Simulation summary

Crystal  Symmetry  Case  Theory  Work function [eV]
SrCuZn3  Cmcm  (100) surface plane, 12.0 Å film  r²SCAN+D3(BJ)  3.57